Task: estimate the r2SCAN on a learned potential's geometries result for an added fluorine atom in amorphous MoN (mean across supercells) (remark: a learned potential made the glass).
Answer: mean hop length along the easiest endless path 1.3 Å

Q: What does r2SCAN on a learned potential's geometries give for an added oxygen atom in amorphous Ir45Ta55 (mean across supercells) (remark: a learned potential made the glass)?
A: The mean hop length along the easiest endless path is 1.5 Å.

Task: estimate the r2SCAN on a learned potential's geometries result for an added oxygen atom in amorphous Ta75Si25 (mean across supercells) (remark: a learned potential made the glass).
Answer: mean hop length along the easiest endless path 1.4 Å

Task: estimate the r2SCAN on a learned potential's geometries result for an added oxygen atom in amorphous Ta4N (mean across supercells) (remark: a learned potential made the glass).
Answer: mean hop length along the easiest endless path 1.4 Å